{"formula": "germanium(II) sulfide", "case": "neutral germanium-site vacancy in a sheet, 32-atom cell, Ge-rich", "xc": "PET-OMat-S (machine-learned potential)", "E_f [eV]": 2.11}
{"formula": "NiAu4Ag", "sg": "P4/mmm", "case": "neutral He interstitial, 24-atom cell, from the pure elements", "xc": "r2SCAN", "E_f [eV]": 3.51}